Calculated properties

Task: estimate the PBEsol result for SnCdNa2Te4 [I-4, No. 82] (remark: without LO-TO splitting).
Answer: ω_max(Γ) 185 cm⁻¹

Task: estimate the HSE06 result for inverse Heusler AlFeMn2 [F-43m, No. 216] (constrained to the Mn2FeGa lattice).
Answer: calculated Eg 0.00 eV

Q: What does PET-OMat-S (machine-learned potential) give for Y3AgGa2 [P4/mmm]?
A: The bulk modulus K is 64 GPa.

Task: estimate the rVV10 result for GeSi3C3Sn [Pmm2, No. 25].
Answer: lowest Γ-point phonon frequency excluding acoustic modes (imaginary reported as negative) 61.69 cm⁻¹